Computed values

Within r2SCAN+D3(BJ), Ca3Ga2P4 in C2/c, #15 is found to have a hole effective mass (harmonic mean over directions) of 0.321 m₀.
a RbScO2(110) slab in I-42d, #122 (8.4 Å film) was studied in HISS, where its calculated Eg (direct) equals 4.524 eV.
Ti2Nb2GaC3 in P63/mmc, #194 was studied in GGA-PBEsol, where its ΔEf equals -0.8 eV per atom.
Within HSE, the (100) surface of Ta5Pt in C2/m (9.6 Å film) (remark: doubtful: it includes the strain energy of another functional's geometry) is found to have a specific surface energy of 3.7 J/m2.
A neutral Lu vacancy in LuTaO4 (lutetium tantalate) in P21/c, #14 (48-atom cell) was studied in DD-PBE0, where its calculated largest Eg near the Fermi energy equals 2.738 eV, its calculated HOMO-LUMO gap equals 2.710 eV, its net spin magnetisation per cell equals 3 μB and its largest local magnetic moment (spin contribution) equals 0.814 μB.
a PbSn2Te3(100) slab in Immm, #71 (4.5 Å film) was studied in WC, where its electron affinity equals 3.6 eV.
Within r2SCAN+SOC, ZrCuGe in Pnma, #62 is found to have a N(E) within ~0.4 eV of EF of 0.406 states/eV per atom.
Within r²SCAN, a neutral Rh vacancy in RhNi3Ge4 in Pm, #6 (32-atom cell) is found to have a N(E) within ~0.4 eV of EF of 0.310 states/eV per atom.